Compound  Symmetry  Method  Calculated E_gap [eV]
NaNi(CO3)2  R-3, No. 148  HSE  0.00
BiOS  I4/mmm, No. 139  HSE  1.09